{"formula": "TaNbMo₃", "sg": "R3m", "xc": "MACE-MPA-0 (machine-learned potential)", "C44 [GPa]": 133.0, "ν (Hill average)": 0.345, "longitudinal sound velocity vl (polycrystalline) [km/s]": 6.071, "polycrystalline shear wave velocity [km/s]": 2.950, "Debye temperature (elastic) [K]": 387.0}